Simulation summary

monoclinic MnSbS$_{2}$Br in C2/m
functional: r²SCAN+rVV10 shifted to the HSE06 gap
computed onset above band gap: 0.45 eV
onset of direct absorption at 10 per μm: 3.01 eV
direct absorption at 589 nm: 0.00 per μm
efficiency of an ideal solar cell 0.5 μm thick by direct absorption: 7.9 %

monoclinic GeO2 in P21/c
functional: r2SCAN meta-GGA
electron mass (at 8° from a): 0.24 m_e
electron mass (at 8° from the normal to the ab plane): 0.26 m_e
electron mass (along b): 0.28 m_e

TaCoRhCu in Pmmm
functional: r2SCAN meta-GGA
unscreened plasma energy of free electrons: 3.17 eV
least unscreened plasma energy over polarisations: 2.95 eV
lowest plasmon: 15.74 eV
sunlight absorbed by an opaque piece: 40 %
daylight through a 10 nm film: 11 %
width of hyperbolic range: 0.00 eV

monoclinic KF·4H$_{2}$O in P2$_{1}$/c
functional: r²SCAN+rVV10
computed band gap: 5.83 eV

triclinic C$_{26}$H$_{36}$N$_{4}$O$_{6}$ in P-1
functional: HSE06 hybrid DFT
computed band gap: 4.79 eV

TaNbRu2Sb2 in Pm
functional: r2SCAN meta-GGA
hole mass (normal to the ab plane): 0.71 m_e
hole mass (along b): 0.72 m_e
hole mass (along a): 0.72 m_e

trigonal CsBaInCl$_{6}$ in P-31c
functional: r²SCAN+rVV10
mean Bader basin volume (Cs): 39.4 Å³
mean Bader basin volume (Ba): 28.7 Å³
mean Bader basin volume (In): 13.6 Å³
mean Bader basin volume (Cl): 36.1 Å³

tetragonal NiCu$_{3}$Zn$_{4}$ in P4/mmm
functional: r2SCAN meta-GGA
plasma frequency: 7.89 eV
rms Fermi velocity: 9.99 ×10⁵ m/s
resistivity times mean free path: 8.47 ×10⁻¹⁶ Ω m²
lowest plasma frequency: 7.46 eV
highest plasma frequency: 8.68 eV
resistivity times mean free path along best axis: 7.96 ×10⁻¹⁶ Ω m²